Simulation summary

ZrCoGe3 (Pbcm) / r2SCAN meta-GGA / zirconium 4d density of states at the Fermi energy per eV per zirconium atom: 0.58 / cobalt 3d density of states at the Fermi energy per eV per cobalt atom: 0.79 / germanium 4s density of states at the Fermi energy per eV per germanium atom: 0.025 / germanium 4p density of states at the Fermi energy per eV per germanium atom: 0.21